DFT results

With r2SCAN+rVV10, we obtain for the band of the rock of CH3 bonded to N (the highest in wavenumber of 3 such; 3 modes per cell) at the reacting site after the step O-SiMe3* + Sn(NMe2)4 → O-Sn(NMe2)3* + SiMe3(NMe2) (earlier: SiMe3(NMe2) binds at O-H and loses NMe2 as HNMe2) on OH-terminated α-cristobalite SiO₂(101) with 4.9 single Si-OH groups per nm² (cell area 1.6 nm²) (remark: such values missed their lab check in r2SCAN+rVV10; the product may have lower forms) a harmonic wavenumber (intensity-weighted mean) of 1257 cm-1 and a harmonic wavenumber with D in place of H of 1137 cm-1.